DFT results

We ran rev-vdW-DF2 on CH2CO adsorbed on Ni/Si-terminated NiSi(010) (axes b < a < c) and found that its vibrational zero-point energy change accompanying adsorption is 0.1 eV, its net Bader charge of the adsorbate is -1.47 e, its ΔΦ upon adsorption (1 adsorbate per 1.16 nm²) is -0.16 eV and its top harmonic vibrational frequency of the adsorbed species is 3129 cm^-1.